Computed values

(001) pyrite-type GeN2 surface, 11.7 Å thick; revTPSS (remark: doubtful: it includes the strain energy of another functional's geometry); specific surface energy 1.8 J m-2
(001) TaW5Mo6 surface (Immm), 13.4 Å thick; r2SCAN meta-GGA; specific surface energy 3.3 J m-2
(110) La2Fe2P2N surface (C2/m), 6.9 Å thick; HSE06 hybrid DFT (remark: doubtful: it includes the strain energy of another functional's geometry); specific surface energy 1.2 J m-2
(111) IrRh3 surface (Pm-3m), 8.8 Å thick; PET-MAD-S 1.6 (machine-learned potential); specific surface energy 2.3 J m-2
(100) LaAu2GaSn surface (P4/nmm), 4.5 Å thick; HSE06 hybrid DFT (remark: doubtful: it includes the strain energy of another functional's geometry); specific surface energy 1.0 J m-2
(110) Sn2Zr3Se8 surface (C2/m), 20.0 Å thick; HSE06 hybrid DFT; specific surface energy 0.3 J m-2
(001) Zr2O surface (P42/mnm), 8.1 Å thick; vdW-DF3-opt2 (remark: doubtful: it includes the strain energy of another functional's geometry); specific surface energy 2.0 J m-2
(010) PtNi2 surface (Cmcm), 11.0 Å thick; r2SCAN meta-GGA; specific surface energy 2.1 J m-2
(10-10) O3-LiMoO2 surface, 6.4 Å thick; vdW-DF (remark: doubtful: it includes the strain energy of another functional's geometry); specific surface energy 1.9 J m-2
(11-20) SrMg5P4 surface (P-3m1), 4.2 Å thick; r²SCAN+D3(BJ)-ATM; specific surface energy 1.0 J m-2
SrLaAuGe (F-43m), (110) surface, 5.3 Å film; DFT (PBEsol); specific surface energy 0.6 J m-2
(100) Ni4Cu3Zn surface (I4/mmm), 7.9 Å thick; r²SCAN+rVV10; specific surface energy 2.3 J m-2
(10-10) Au3Cu surface (P63/mmc), 9.7 Å thick; HSE06 hybrid DFT (remark: doubtful: it includes the strain energy of another functional's geometry); specific surface energy 0.9 J m-2
Mg3Y2 (P4/mmm), (110) surface, 10.5 Å film; r²SCAN+D3(BJ)-ATM (remark: doubtful: it includes the strain energy of another functional's geometry); specific surface energy 1.1 J m-2
(10-10) TaCrN surface (P31m), 8.7 Å thick; SevenNet-0 (machine-learned potential); specific surface energy 2.0 J m-2
(100) AuAl8 surface (I4/mmm), 8.5 Å thick; GAM; specific surface energy 1.8 J m-2
La4Zn3Ga (R-3m), (11-20) surface, 5.2 Å film; HSE06 hybrid DFT (remark: doubtful: it includes the strain energy of another functional's geometry); specific surface energy 0.9 J m-2
NiCu (Pnma), (100) surface, 10.5 Å film; HSE06 hybrid DFT (remark: doubtful: it includes the strain energy of another functional's geometry); specific surface energy 1.2 J m-2
(100) TlInSe surface (C2/m), 5.4 Å thick; HSE06 hybrid DFT (remark: doubtful: it includes the strain energy of another functional's geometry); specific surface energy 0.1 J m-2
(001) Mn6Co5Pt surface (Immm), 12.1 Å thick; HSE06 hybrid DFT (remark: doubtful: it includes the strain energy of another functional's geometry); specific surface energy 1.1 J m-2
(010) ordered Mg0.5Cd0.5S surface (Pmc21), 14.1 Å thick; r2SCAN meta-GGA; specific surface energy 0.5 J m-2
(11-20) RuO3 surface (P6322), 11.8 Å thick; DFT (PBEsol); specific surface energy 0.8 J m-2
beta-SrCN2 (R-3m), (10-10) surface, 4.6 Å film; DFT (PBEsol); specific surface energy 1.0 J m-2
(110) La4Ir2Rh surface (C2/m), 12.2 Å thick; HSE12s (remark: doubtful: it includes the strain energy of another functional's geometry); specific surface energy 1.0 J m-2
Fe5Ga (C2/m), (100) surface, 10.3 Å film; r2SCAN meta-GGA; specific surface energy 2.4 J m-2
(100) BeCdSe2 surface (Pna21), 6.7 Å thick; HSE06 hybrid DFT; specific surface energy 0.3 J m-2
(100) Mg2LaPd2 surface (I4/mmm), 4.1 Å thick; DFT (PBEsol); specific surface energy 1.1 J m-2
(001) NiCu2Sn4 surface (C2/m), 10.3 Å thick; DFT-LDA; specific surface energy 0.8 J m-2
(110) TaIrZn2 surface (F-43m), 8.7 Å thick; r2SCAN meta-GGA; specific surface energy 2.0 J m-2
(10-10) BaGdO3 surface (R-3c), 7.1 Å thick; r2SCAN meta-GGA; specific surface energy 0.9 J m-2
(100) CeOBiS2 surface (P4/nmm), 4.0 Å thick; DFT (PBEsol); specific surface energy 0.4 J m-2
(100) NiCu2Al surface (I-4m2), 5.4 Å thick; MACE-MPA-0 (machine-learned potential); specific surface energy 1.7 J m-2